DFT results

At the HSE06 level, tetragonal CaAuBi2 in #129 (remark: doubtful: it includes the strain energy of another functional's geometry) shows a heat of formation of -0.48 eV/atom.
According to r²SCAN, monoclinic Y2CoSi2(010) in #12 (thickness t = 4.1 Å) has a surface energy per unit area of 1.67 J/m^2.
At the HSE06+D3(BJ) level, Ag replacing Te in β-GaTe (substituted fraction x = 1/16) (remark: doubtful: it includes the strain energy of another functional's geometry) shows a substitution energy E_sub of 2.68 eV.
At the r2SCAN+SOC level, Cd replacing Cu (6-fold site) in rhombohedral BaCu4P2 in #166 (substituted fraction x = 1/16) shows a N(E) within ~0.4 eV of EF of 0.222 states/eV per atom.
According to r2SCAN+D3(BJ), Bi replacing Hg in monoclinic CdHg2S3 in #5 (substituted fraction x = 1/8) has a unit cell dimension a of 6.868 Å, a length of lattice vector b of 4.098 Å, a unit-cell edge length c of 9.809 Å, an average nearest-neighbor distance at the 2-coordinate dopant site of 2.758 Å and a volume change per atom of -2.075 %.
According to HSE06, tetragonal Ca2ZrPt3Ge4 in #115 has an elastic tensor component C33 of 166.3 GPa, an elastic tensor component C44 of 40.08 GPa and a Hill-averaged Poisson ratio of 0.355.
At the r²SCAN level, orthorhombic CaAg2SiS4 in #23 shows a hole eff. mass (directional harmonic avg.) of 0.398 mₑ and a 50th-percentile optical transition energy of 6.030 eV.
According to PBEsol, Au3Sb2 in Pbam (remark: doubtful) has a N(E) within ~0.2 eV of EF of 0.359 states/eV per atom.
At the LDA level, a (010) surface slab of CuGeSiP3 (thickness ≈ 8 Å, indices referred to the ordered cell, Sb substituted for the outermost P) shows a calculated VBM–CBM gap of 0.00 eV.
At the PBEsol level, a neutral Cl monovacancy (2-fold site) in triclinic KGeCl3 in #2 (cell size N_atoms = 30) shows a total spin moment per cell of 1 μB and a largest atomic spin magnetic moment of 0.292 μB.
At the LDA level, tetragonal La8SiGe5 in #82 (remark: doubtful: the average over energy may be far from the value at the Fermi level itself, and can even change the other way) shows a N(E) within ~0.4 eV of EF of 0.585 states/eV per atom.
At the HSE06 level, orthorhombic Ba3Ge4(010) in #71 (thickness t = 5.0 Å) (remark: doubtful: it includes the strain energy of another functional's geometry) shows a surface energy per unit area of 0.72 J/m^2.